First-principles data

The reaction O-[C3H9Si]* + MoCl5 → O-MoCl4* + [C3H9Si]Cl at a full inhibitor layer of (dimethylamino)trimethylsilane (bound by SiMe3(NMe2) + H* → SiC3H9* + C2H7N; 0.7 per nm²) on methylated a-SiO<sub>2</sub> representing SiOCH, with surface densities of 2.8 nm⁻² for Si-CH<sub>3</sub> and 1.4 nm⁻² for OH (1.45 nm² cell) was studied in optB88-vdW//r²SCAN+rVV10 (remark: not checked against measurements; one patch of a glass that a learned potential made; the slab may have a lower form), where its transition-state energy (relative to the separated reactants) equals 1.14 eV, its activation barrier (from the adsorbed state) equals 1.88 eV, its reaction energy (from the separated reactants to the adsorbed products) equals -0.74 eV and its reaction energy (from the separated reactants to the separated products) equals -0.06 eV.